Within r²SCAN+rVV10, TlPbBr3 (#161) is found to have a splitting of the top two valence bands of 0.43 eV.
KMo3Te3 (P63/m) was studied in r²SCAN+rVV10, where its PDOS(E_F) of molybdenum 4d orbitals per eV per atom of Mo equals 0.23, its PDOS(E_F) of tellurium 5s orbitals per eV per atom of Te equals 0.001 and its PDOS(E_F) of tellurium 5p orbitals per eV per atom of Te equals 0.044.
La2Al3Si (#25) was studied in DFT-r2SCAN (remark: metallic, and in good metals electrons carry most of the heat), where its κ_el at 300 K from the Wiedemann–Franz relation equals 18 W/mK, its bulk-to-shear modulus ratio equals 1.30, its speed of sound (longitudinal) equals 5.77 km s⁻¹, its S-wave velocity V_S equals 3.56 km s⁻¹, its Debye sound velocity v_D equals 3.93 km s⁻¹, its Debye temperature T_D equals 403 K and its theoretical minimum κ_L equals 0.85 W/mK.
Within DFT-r2SCAN, Lu2Ge2O7 (#92) is found to have a ∂E_g/∂p of 28.9 meV/GPa, a theoretical V(dE_g/dV) of -4.55 eV, a theoretical volume deformation potential of the minimum direct band gap of -4.55 eV and a bulk modulus B of 157 GPa.